## t-phase HfO₂ (P42/nmc) with 6.25% Ag (cation-site basis) and 4.69% compensating O vacancies (O-site basis), unstressed, disorder represented by a single Hf₃₀Ag₂O₆₁ quasirandom cell
r²SCAN+rVV10 results
remark: the tetragonal cell is distorted, and is tetragonal only on average
Z*(Ag), mean: 1.39 e
Z*(Hf), mean: 5.18 e
Z*(O), mean: -2.59 e